Computed values

* wurtzite GaN [P63mc], Os on Ga's site, charge +2, spin 1/2, about Cs symmetry, nucleus: Ga with 4 N at 1.92 to 2.03 Å, 3.29 Å from the atom with the most spin, mean of 2 alike: r2SCAN on HSE06 geometries (remark: the isotropic part lacks core polarization; in a test radical the isotropic part was over 25% off the all-electron value) Fermi contact term for ⁶⁹Ga 36.5 MHz, axial hyperfine coupling constant b of ⁶⁹Ga (with A∥ = a + 2b) 4.76 MHz